Simulation summary

Q: What does DFT (PBEsol) give for the fcc Ag(111) / bcc W(110) junction (from bottom to top, 14:15 cell coincidence, strain no more than 1.6%, close-packed rows aligned) (remark: the same calculation in r2SCAN missed its lab check; an idealized interface)?
A: The adhesion work of W atop Ag is 2.98 J/m2.

Task: estimate the DFT (PBEsol) result for the C54 TiSi2(001) / 7 atomic planes of N-terminated rock-salt TaN(111) / C54 TiSi2(001) junction (bottom to top, 3:7:3 surface-cell matching, strain up to 0.4%, close-packed rows rotated by 18° then 18° from one crystal to the next, a < b < c) (remark: the same calculation in r2SCAN missed its lab check; an idealized interface; a layer is distorted or partly rebuilt; counted to the lower form of the bare face).
Answer: interfacial work of adhesion between the TaN and the underlying TiSi2 2.36 J/m2 and work of adhesion at the upper TaN/TiSi2 interface 2.37 J/m2